DFT results

## amorphous SiO2 with 4.1 OH per nm², N atom (in a molecule with no bond to the surface; bonded to 3 H; accepting an H bond from O, donating an H bond to O) of intact adsorbed NH3, coverage 0.69 per nm²
HSE06 ΔSCF on r2SCAN+rVV10 geometries results
remark: its lab check passed, but had no case like this; one small patch, and a learned potential made the glass; the surface is metastable, as it has a lower form
N 1s core ionization energy (relative to the vacuum level of the surface with no adsorbate, calibrated using one experimental peak): 405.67 eV